Calculated properties

We ran hybrid DFT (HSE06) on Sr₂HfZrO₆ (space group P2₁/c, No. 14) and found that its formation energy is -3.44 eV per atom.